DFT results

the reaction cyclo[CH2CH2CH2CH2CH2]* → cyclo[CH2CH2CH2CH2CH]* + H* on Al-terminated θ-CuAl2(001) by harmonic transition-state theory on r2SCAN+rVV10//rev-vdW-DF2 (remark: the same calculation in rev-vdW-DF2 missed its lab check on barriers) => log10 of the forward rate constant in s⁻¹ (200 °C) 0.1, log10 of the forward rate constant in s⁻¹ (300 °C) 2.1, log10 of the forward rate constant in s⁻¹ (400 °C) 3.5, log10 of the backward rate constant in s⁻¹ (300 °C, per site at unit coverages) 5.1, log10 of the reaction probability per collision from the gas (300 °C) -10.3
InGaZnO$_{4}$ quenched into the amorphous state at 3 K ps⁻¹, O atom (bonded to 1 In, 1 Ga and 2 Zn; 4.00 Å from the defect) at interstitial H (charge +1; as a hydroxyl; nearest metals Zn at 2.4 Å, In at 2.6 Å, In at 2.7 Å, Zn at 2.9 Å and Zn at 3.0 Å) by DFT-r2SCAN (remark: such values missed their lab check; a learned potential made the glass) => quadrupole coupling C_Q of ¹⁷O -2.92 MHz, field-gradient asymmetry η 0.47
cubic SrTiO3 (Pm-3m), P on Ti's site, with the pure elements as reservoirs by rev-vdW-DF2 with HSE06 band edges (remark: not checked against measurements) => formation energy with Fermi level in mid gap 3.50 eV, most stable charge with Fermi level in mid gap 1 e
nitrogen incorporated in place of oxygen in an amorphous oxide of In, Ga and Zn in the atomic ratio 1:4:1, at the oxygen position bound to gallium at 1.85, 1.90 and 2.13 Å and to zinc at 2.20 Å before defect formation by DFT-HSE06 (remark: a learned potential made the glass; not checked against measurements, and a related check on crystals missed; one site in one model; includes a lasting rearrangement of the glass) => transition level above valence band (+1/-1) 2.02 eV
4H-SiC (P63mc), interstitial Fe, 4H polytype, neutral, 2 unpaired electrons, averaged over directions by r2SCAN + T-matrix and Boltzmann transport (remark: this method missed its lab check; leaves out scattering by the defect's spin or reorientation; rough, as an atom is too loosely held to be harmonic) => lattice thermal conductivity at 300 K (1e17 defects/cm³) 425 W/(m K), lattice thermal conductivity at 300 K (1e18 defects/cm³) 401 W/(m K), lattice thermal conductivity at 300 K (1e19 defects/cm³) 299 W/(m K), lattice thermal conductivity at 300 K (1e20 defects/cm³) 147 W/(m K)
reaction NiCp2* → Ni(Cp)* + (Cp)* on Ni-terminated δ-Ni2Si(100) (axes b < a < c) by optB88-vdW//rev-vdW-DF2 (remark: the same calculation in rev-vdW-DF2 missed its lab check; DFT didn't follow the whole path; the saddle is mainly another motion than the bond's breaking) => activation barrier from the adsorbed reactant 0.72 eV, energy of the transition state relative to the gas-phase reactant -0.96 eV
alpha-quartz silica, F substituting for O paired with a Si vacancy defect, charge -1, atom: F with 1 Si at 1.58 Å, part of the defect by r2SCAN ΔSCF (remark: such values missed their lab check, which had only other elements) => core-level F 1s binding-energy shift (relative to F on O's site at charge +1) -4.58 eV, initial-state part of the F 1s shift (relative to F on O's site at charge +1) -4.86 eV, final-state (screening) part of the F 1s shift (relative to F on O's site at charge +1) 0.28 eV
freestanding ($\bar{1}$11)-oriented monoclinic Hf$_{0.5}$Zr$_{0.5}$O$_{2}$ (P21/c) thin film with a thickness of 5 cation layers, hafnium and zirconium occupying alternate planes, 1 H$_{2}$O added to each face of the 44 Å² cell by r2SCAN+rVV10 (remark: not checked against measurements; sensitive to the arrangement of H) => mean bond length in cation layer 1 (counted from the face with the higher vacuum level) 2.130 Å, mean bond length in cation layer 2 (counted from the face with the higher vacuum level) 2.133 Å, mean bond length in cation layer 3 (counted from the face with the higher vacuum level) 2.132 Å, mean bond length in cation layer 4 (counted from the face with the higher vacuum level) 2.133 Å, mean bond length in cation layer 5 (counted from the face with the higher vacuum level) 2.146 Å
bare α-Al2O3(0001), N atom (bonded to 2 C and Hf, and to Al of the surface; one of 3 alike) of intact adsorbed Hf(NEtMe)4, coverage 0.73 per nm² by r2SCAN+rVV10 => shortest bond length N-C 1.48 Å, longest bond length N-C 1.51 Å, bond length N-Hf 2.30 Å, bond length N-Al (to the surface) 1.89 Å, height above the adsorbate-free surface's top heavy atom 2.2 Å
two-HF pathway for Hf–O cleavage in the Hf(OH)$_{3}$-OHf(OH)$_{3}$ model of HfO$_{2}$ in aqueous solution, pathway with the new ligand coordinating to the metal first, 3 additional explicit waters, preformed etchant complex at 1 mol/L by PBE0-D3(BJ)/SMD//B3LYP-D4 (remark: this method missed its lab check; the metal has fewer neighbors than in many solids, so may react far more easily than its film; the metal may hold too few waters; ωB97M-V's barriers on metals are below measured ones; forms with a further bridge, which can be much lower, were left out) => Gibbs energy barrier at 25 °C (largest rise from the reactants or any minimum reached first) 53.7 kJ/mol, log10 of the Eyring rate per bond in s⁻¹ (25 °C, 1 mol/L of preassociated etchant) 3.4
the reaction SiFCH3* → SiCH3* + F* on Ru(0001) by rev-vdW-DF2 (remark: this method missed its lab check) => activation barrier from the adsorbed reactant 0.81 eV
monoclinic hafnia, Si substituting for Hf paired with a N interstitial defect, charge 0, spin 1/2, about C1 symmetry, nucleus: Hf with 7 O at 2.00 to 2.19 Å, 3.07 Å from the atom with the most spin by DFT-HSE06 (remark: this charge is never the stable one) => net spin on the atom (in its Voronoi cell) 0.009 electrons, net p spin on the atom (in its PAW sphere) 0.001 electrons, net d spin on the atom (in its PAW sphere) 0.008 electrons